[r2SCAN + T-matrix and Boltzmann transport] C (Fd-3m), Se on C's site, charge +2, no free-carrier scattering, 1e20 defects/cm³, 300 K, relaxation-time approximation (remark: this method missed its lab check on dopants that give free carriers): upper cutoff frequency for 50% of the cumulative phonon thermal conductivity = 8.9 THz, phonon MFP Λ at κ_cum/κ_L = 50% = 190 nm
[PBEsol (partly with r2SCAN force constants) + T-matrix and Boltzmann transport] zinc-blende SiC, point defect Ni_C, uncharged defects at 1E20/cm3, 300 K, relaxation-time approx. (remark: the same calculation in r2SCAN missed its lab check; may not be converged in the phonon mesh; from a small supercell, whose images affect the defect strongly; the force constants are rough): upper cutoff frequency for 50% of the cumulative phonon thermal conductivity = 4.8 THz, phonon MFP Λ at κ_cum/κ_L = 50% = 86 nm
[HSE06 (partly with r2SCAN force constants) + T-matrix and Boltzmann transport] bixbyite In2O3 (Ia-3), Mo on In's site, C2-symmetric In site, charge +3, no free-carrier scattering, 1e20 defects/cm³, 300 K, relaxation-time approximation (remark: the same calculation in r2SCAN missed its lab check on dopants that give free carriers; the defect's scattering is probably a little low): upper cutoff frequency for 50% of the cumulative phonon thermal conductivity = 1.2 THz, phonon MFP Λ at κ_cum/κ_L = 50% = 160 nm
[PBEsol (partly with r2SCAN force constants) + T-matrix and Boltzmann transport] corundum (Al2O3), point defect Pt_Al, defects of charge +1 at 1×10²⁰ cm⁻³, 300 K, single-mode relaxation time approximation, no scattering by free electrons or holes (remark: the same calculation in r2SCAN missed its lab check on dopants that give free carriers; the defect's scattering is probably a little low): upper cutoff frequency for 50% of the cumulative phonon thermal conductivity = 4.9 THz, phonon MFP Λ at κ_cum/κ_L = 50% = 24 nm
[PBEsol (partly with r2SCAN force constants) + T-matrix and Boltzmann transport] beta-Si3N4 (#176), point defect Se_N, 2c position of the N sublattice (on the triad axis), defect charge +1, 1E20 defects/cm3, 300 K, relaxation-time approx., free-carrier scattering not included (remark: the same calculation in r2SCAN missed its lab check on dopants that give free carriers; the defect's scattering is probably a little low; this method makes the pure crystal's conductivity far too high): upper cutoff frequency for 50% of the cumulative phonon thermal conductivity = 4.7 THz, phonon MFP Λ at κ_cum/κ_L = 50% = 86 nm
[HSE06 (partly with r2SCAN force constants) + T-matrix and Boltzmann transport] zinc-blende InP (#216), point defect Mn_In, within the relaxation time approximation at 300 K, 1 × 10^20 defects per cm^3, each with charge -1 and 5 unpaired electrons, no scattering by free carriers (remark: the same calculation in r2SCAN missed its lab check on dopants that give free carriers; the defect's scattering is probably a little low; leaves out scattering by the defect's spin or reorientation; the change in the bonds probably reaches beyond the atoms calculated): upper cutoff frequency for 50% of the cumulative phonon thermal conductivity = 1.4 THz, phonon MFP Λ at κ_cum/κ_L = 50% = 570 nm
[HSE06 (partly with r2SCAN force constants) + T-matrix and Boltzmann transport] alpha-BeO, point defect C_Be, defects of charge +2 at 1×10²⁰ cm⁻³, 300 K, single-mode relaxation time approximation, no scattering by free electrons or holes (remark: the same calculation in r2SCAN missed its lab check on dopants that give free carriers; the defect's scattering is probably a little low): upper cutoff frequency for 50% of the cumulative phonon thermal conductivity = 6.3 THz, phonon MFP Λ at κ_cum/κ_L = 50% = 120 nm
[PBEsol (partly with r2SCAN force constants) + T-matrix and Boltzmann transport] cubic BP, point defect H_P, RTA at T = 300 K, 1×10²⁰ cm⁻³ neutral defects, H displaced from the lattice site after relaxation (remark: the same calculation in r2SCAN missed its lab check; from a small supercell, whose images affect the defect strongly): upper cutoff frequency for 50% of the cumulative phonon thermal conductivity = 2.8 THz, phonon MFP Λ at κ_cum/κ_L = 50% = 780 nm
[HSE06 (partly with r2SCAN force constants) + T-matrix and Boltzmann transport] cubic BAs, point defect F_As, RTA at T = 300 K, 1×10²⁰ cm⁻³ neutral defects, F displaced from the lattice site after relaxation (remark: the same calculation in r2SCAN missed its lab check; from a small supercell, whose images affect the defect strongly): upper cutoff frequency for 50% of the cumulative phonon thermal conductivity = 1.7 THz, phonon MFP Λ at κ_cum/κ_L = 50% = 760 nm
[r2SCAN + T-matrix and Boltzmann transport] zinc-blende GaAs (#216), point defect Si_As, defects of charge -1 at 1×10²⁰ cm⁻³, 300 K, single-mode relaxation time approximation, no scattering by free electrons or holes (remark: this method missed its lab check on dopants that give free carriers; the defect's scattering is probably a little low): upper cutoff frequency for 50% of the cumulative phonon thermal conductivity = 1.7 THz, phonon MFP Λ at κ_cum/κ_L = 50% = 210 nm
[HSE06 (partly with r2SCAN force constants) + T-matrix and Boltzmann transport] zinc-blende AlAs, point defect Si_Al, defects of charge +1 at 1×10²⁰ cm⁻³, 300 K, single-mode relaxation time approximation, no scattering by free electrons or holes (remark: the same calculation in r2SCAN missed its lab check on dopants that give free carriers; the defect's scattering is probably a little low): upper cutoff frequency for 50% of the cumulative phonon thermal conductivity = 2.1 THz, phonon MFP Λ at κ_cum/κ_L = 50% = 380 nm
[r2SCAN + T-matrix and Boltzmann transport] ZnInGaO4 (R3m), B on Ga's site, ordered model, neutral, 1e20 defects/cm³, 300 K, relaxation-time approximation (remark: this method missed its lab check; the real, disordered material conducts heat much less well): upper cutoff frequency for 50% of the cumulative phonon thermal conductivity = 1.4 THz, phonon MFP Λ at κ_cum/κ_L = 50% = 270 nm
[PBEsol (partly with r2SCAN force constants) + T-matrix and Boltzmann transport] alpha-Ga2O3 (#167), point defect Li_i, defects of charge +1 at 1×10²⁰ cm⁻³, 300 K, single-mode relaxation time approximation, no scattering by free electrons or holes (remark: the same calculation in r2SCAN missed its lab check on dopants that give free carriers; the defect's scattering is probably a little low): upper cutoff frequency for 50% of the cumulative phonon thermal conductivity = 2.4 THz, phonon MFP Λ at κ_cum/κ_L = 50% = 65 nm
[r2SCAN + T-matrix and Boltzmann transport] zinc-blende GaP (#216), point defect Zn_i, defects of charge +2 at 1×10²⁰ cm⁻³, 300 K, single-mode relaxation time approximation, no scattering by free electrons or holes (remark: this method missed its lab check on dopants that give free carriers; the defect's scattering is probably a little low): upper cutoff frequency for 50% of the cumulative phonon thermal conductivity = 1.4 THz, phonon MFP Λ at κ_cum/κ_L = 50% = 640 nm
[HSE06 (partly with r2SCAN force constants) + T-matrix and Boltzmann transport] rutile SnO2 (#136), vacant O lattice site, defects of charge +2 at 1×10²⁰ cm⁻³, 300 K, single-mode relaxation time approximation, no scattering by free electrons or holes (remark: the same calculation in r2SCAN missed its lab check on dopants that give free carriers; the defect's scattering is probably a little low; a lower structure may have been missed; this charge state may not be the stable one): upper cutoff frequency for 50% of the cumulative phonon thermal conductivity = 2.6 THz, phonon MFP Λ at κ_cum/κ_L = 50% = 68 nm
[PBEsol (partly with r2SCAN force constants) + T-matrix and Boltzmann transport] wurtzite AlN (P63mc), Sc on Al's site, neutral, 1e20 defects/cm³, 300 K, relaxation-time approximation (remark: the same calculation in r2SCAN missed its lab check): upper cutoff frequency for 50% of the cumulative phonon thermal conductivity = 3.8 THz, phonon MFP Λ at κ_cum/κ_L = 50% = 300 nm
[PBEsol (partly with r2SCAN force constants) + T-matrix and Boltzmann transport] B3 AlP, point defect As_Al, uncharged defects at 1E20/cm3, 300 K, relaxation-time approx. (remark: the same calculation in r2SCAN missed its lab check; from a small supercell, whose images affect the defect strongly): upper cutoff frequency for 50% of the cumulative phonon thermal conductivity = 3.1 THz, phonon MFP Λ at κ_cum/κ_L = 50% = 72 nm
[HSE06 (partly with r2SCAN force constants) + T-matrix and Boltzmann transport] diamond cubic Si, point defect Tl_Si, defects of charge -1 at 1×10²⁰ cm⁻³, 300 K, single-mode relaxation time approximation, no scattering by free electrons or holes (remark: the same calculation in r2SCAN missed its lab check on dopants that give free carriers): upper cutoff frequency for 50% of the cumulative phonon thermal conductivity = 3.6 THz, phonon MFP Λ at κ_cum/κ_L = 50% = 93 nm
[PBEsol (partly with r2SCAN force constants) + T-matrix and Boltzmann transport] zinc-blende InAs, point defect Zn_In, defects of charge -1 at 1×10²⁰ cm⁻³, 300 K, single-mode relaxation time approximation, no scattering by free electrons or holes (remark: the same calculation in r2SCAN missed its lab check on dopants that give free carriers; the defect's scattering is probably a little low; the change in the bonds probably reaches beyond the atoms calculated; the host's gap nearly or wholly closes in this functional): upper cutoff frequency for 50% of the cumulative phonon thermal conductivity = 0.96 THz, phonon MFP Λ at κ_cum/κ_L = 50% = 320 nm
[PBEsol (partly with r2SCAN force constants) + T-matrix and Boltzmann transport] wurtzite GaN (P63mc), Ba on Ga's site, charge -1, no free-carrier scattering, 1e20 defects/cm³, 300 K, relaxation-time approximation (remark: the same calculation in r2SCAN missed its lab check on dopants that give free carriers; the defect's scattering is probably a little low; from a small supercell, whose images affect the defect strongly): upper cutoff frequency for 50% of the cumulative phonon thermal conductivity = 3.3 THz, phonon MFP Λ at κ_cum/κ_L = 50% = 120 nm
[PBEsol (partly with r2SCAN force constants) + T-matrix and Boltzmann transport] zinc-blende Ge0.5Si0.5, point defect Ni_Si, single-mode relaxation time approximation, ordered lattice, neutral defects, n_def = 1e20 cm⁻³, T = 300 K (remark: the same calculation in r2SCAN missed its lab check; rough, as its electronic state depends on the k-points; the real, disordered material conducts heat much less well; the force constants are rough; sensitive to a small gap between the defect's levels): upper cutoff frequency for 50% of the cumulative phonon thermal conductivity = 2.7 THz, phonon MFP Λ at κ_cum/κ_L = 50% = 67 nm